At the LAK on r²SCAN geometries level, a Ga atom (neighbours O at 1.87, 1.87 and 1.91 Å; H at 1.51 Å; nearest metal In at 2.96 Å; 1.51 Å from the defect) at an O vacancy holding one H (charge -1; as H on metal; the missing O was bonded to 2 In and 1 Ga; nearest metals Zn at 1.7 Å, In at 2.0 Å, In at 2.5 Å, Zn at 3.0 Å and Ga at 3.5 Å) in amorphous InGaZnO4 generated with a cooling rate of 270 K/ps (remark: such values missed their lab check; a learned potential made the glass; it may ionize in a larger cell; metals trap two of the electrons, and in HSE06 such forms are almost never as stable as charge +1) shows a quadrupole coupling C_Q of ⁷¹Ga of -38.9 MHz and a field-gradient asymmetry η of 0.34.